A surface Zn atom (bonded to O, and to 2 N of the adsorbate; 1.5 Å above the adsorbate-free surface's top heavy atom) beside the adsorbed product of the step Hf(NMe2)3* → Hf(NMe2)2* + NMe2* (earlier: Hf(NMe2)4 dissociates at its bond to NMe2) on bare wurtzite ZnO(10-10) surface (surface concentration Γ = 0.75 nm⁻²) was studied in r²SCAN on r²SCAN+rVV10 geometries (remark: the product may have lower forms), where its ground-state Bader charge of Zn equals 1.14 e and its QTAIM charge of Zn in the presence of the core hole, including the hole's charge equals 1.64 e.
A vacancy of O next to a vacancy of Zn in InGaZnO4 (P2/m) (Ga and Zn ordered in rows, charge 0, on the O site with 2 Ga at 1.88 to 2.15 Å and 2 Zn at 1.97 Å, atom: Zn with 4 O at 1.92 to 2.13 Å, 2.2 Å from the defect) was studied in r2SCAN meta-GGA, where its ground-state Bader charge of Zn equals 1.29 e and its shift in the QTAIM atomic charge of Zn from its value in the defect-free crystal equals -0.04 e.
Within r²SCAN on r²SCAN+rVV10 geometries, a Zn atom (in CH3Zn; bonded to C, and to Si of the surface) of reacted ZnMe2 (split into CH3Zn (on Si) and CH3 (on Si)) on bare Si(100), with buckled dimers (p(2×2)) (coverage 0.85 per nm²) (remark: other products may be lower) is found to have a ground-state Bader charge of Zn of 0.50 e, a QTAIM charge of Zn in the presence of the core hole, including the hole's charge of 0.80 e and an extra electrons in the adsorbate's Bader volumes with the core hole relative to the ground state (overestimate of charge transfer) of 0.55.
Within r²SCAN+rVV10, single Zn atom on suspended single-layer 1H-MoSe<sub>2</sub> with one V_Se in the top face (as adsorbed, bottom-side approach) is found to have a Bader charge of Zn of 0.08 e, a site-projected moment of Zn (Hirshfeld scheme) of 0.00 μ_B, a total magnetic moment of 0 μ_B and a shortest zinc–selenium distance of 3.28 angstrom.